Computed values

* AlSnO3(10-11) (space group #162), 10.8 Å thick film: r2SCAN+D3(BJ)-ATM calculated lowest direct bandgap 1.689 eV
* La2Pt2In(100) (space group #127), 11.8 Å thick film: HSE06 hybrid DFT (remark: doubtful) DOS near EF (about ±0.2 eV) 0.441 states/eV per atom
* Rb2TiF5 (space group Immm): r2SCAN meta-GGA average volume per atom 18.7 Å³ per atom
* GeSe (space group #38): rev-vdW-DF2 DOS near EF (about ±0.4 eV) 0.117 states/eV per atom
* Ag2SnTe3(110) (space group #36), 13.5 Å thick film: r2SCAN meta-GGA valence band maximum below the vacuum level 5.13 eV
* Ba2Mg6Ga3 (space group #157), Pb_Ga, site fraction 1/9: v2-sregTM DOS near EF (about ±0.4 eV) 0.643 states/eV per atom
* ordered La2S0.5Se2.5(100) (space group #71), 4.3 Å thick film: PET-OMat-S (machine-learned potential) surface energy per unit area 0.52 J m⁻²
* Si7Ge3Sn4 (space group #1), neutral Sn_Ge (next to 4 Sn), 28 atoms/cell: HSE06 hybrid DFT calculated occupied-unoccupied gap 0.116 eV